Simulation summary

Crystal & Symmetry & Case & Functional & Volume [Å³ per atom] \\
\hline
Al5 Co2 Cu2 Ni1 & Cm & - & GGA-PBEsol & 13 \\
Ru1 Sc1 Ti1 & P-62m & - & r2SCAN+rVV10 & 18 \\
Mg1 Ni6 Sc1 Ti4 & I4/mmm & uniaxially strained by -2.4% along [110] & GGA-PBEsol & 14 \\
Cl2 O1 Ru1 & Immm & P = 2 GPa & optB88-vdW & 18 \\